First-principles data

* 1T-palladium diselenide(11-20) surface, 3.8 Å thick film: r2SCAN meta-GGA γ_surf 0.43 J/m²
* CaRh2Ge2(1 0 0) surface (space group I4/mmm), 4.1 Å thick film: DFT (PBEsol) γ_surf 1.56 J/m²
* VGeSb(1 0 0) surface (space group P4/nmm), 7.2 Å thick film: HSE06 hybrid DFT (remark: doubtful: it includes the strain energy of another functional's geometry) γ_surf 1.07 J/m²
* LaPt (space group Cmcm), (100) surface, 5.9 Å film: r2SCAN meta-GGA γ_surf 1.20 J/m²
* TiMo3 (space group Fm-3m), (110) surface, 8.8 Å film: HSE06 hybrid DFT (remark: doubtful: it includes the strain energy of another functional's geometry) γ_surf 2.82 J/m²
* La3W2N6(1 0 1) surface (space group I4/mmm), 7.8 Å thick film: r2SCAN+SOC (remark: doubtful: it includes the strain energy of another functional's geometry) γ_surf 1.35 J/m²
* Ni3AgSn2Bi(0 1 0) surface (space group Cm), 8.3 Å thick film: PET-OMat-S (machine-learned potential) γ_surf 0.84 J/m²
* Mg2MnPd3(10-10) surface (space group P-3m1), 3.8 Å thick film: HSE06 hybrid DFT (remark: not the ground state; doubtful: it includes the strain energy of another functional's geometry) γ_surf 1.35 J/m²
* TiAu2Cu(1 1 0) surface (space group P4/mmm), 8.4 Å thick film: BEEF-vdW (remark: doubtful: it includes the strain energy of another functional's geometry) γ_surf 1.19 J/m²
* KNaTl2O2(0 1 0) surface (space group Cm), 7.1 Å thick film: DFT (PBEsol) γ_surf 0.28 J/m²
* Al3PAs2(1 0 0) surface (space group I-4m2), 7.9 Å thick film: MACE-MPA-0 (machine-learned potential) γ_surf 0.68 J/m²
* Y2Rh2In(0 1 0) surface (space group Immm), 8.7 Å thick film: SevenNet-l3i5 (machine-learned potential) γ_surf 1.28 J/m²
* Al3B2As5(1 0 0) surface (space group Imm2), 3.7 Å thick film: r2SCAN+D3(BJ)+SOC (remark: doubtful: it includes the strain energy of another functional's geometry) γ_surf 0.77 J/m²
* BaGaAlTe4(1 0 0) surface (space group P4/nbm), 4.2 Å thick film: BEEF-vdW γ_surf 0.25 J/m²
* TiNi2Cu (space group Pmmn), (100) surface, 4.2 Å film: optPBE-vdW (remark: doubtful: it includes the strain energy of another functional's geometry) γ_surf 1.93 J/m²
* MgAu3Zn4(0 1 0) surface (space group C2/m), 5.5 Å thick film: r2SCAN meta-GGA γ_surf 1.15 J/m²
* Ta2WTiC4 (space group I-4m2), (100) surface, 8.8 Å film: DFT (PBEsol) γ_surf 1.73 J/m²
* Ag2AuIn(11-20) surface (space group P3m1), 4.5 Å thick film: PET-OMAD-S (machine-learned potential) γ_surf 0.87 J/m²
* Cu6Zn5Ge(0 0 1) surface (space group P2/m), 6.4 Å thick film: HSE06 hybrid DFT (remark: doubtful: it includes the strain energy of another functional's geometry) γ_surf 0.99 J/m²
* Zr2Pd4ZnAl(10-10) surface (space group P-3m1), 7.4 Å thick film: DFT (PBEsol) γ_surf 2.16 J/m²
* Ba2TiSe4(1 0 0) surface (space group I4/mmm), 12.3 Å thick film: optB88-vdW (remark: doubtful: it includes the strain energy of another functional's geometry) γ_surf 0.55 J/m²
* Na3BrI2(1 1 0) surface (space group I4/mmm), 9.4 Å thick film: r2SCAN meta-GGA γ_surf 0.13 J/m²
* Sc2Ti2Sn2O(1 0 0) surface (space group I4/mmm), 6.2 Å thick film: HISS (remark: doubtful: it includes the strain energy of another functional's geometry) γ_surf 1.40 J/m²
* V5Pd (space group C2/m), (010) surface, 9.1 Å film: DFT (PBEsol) γ_surf 2.90 J/m²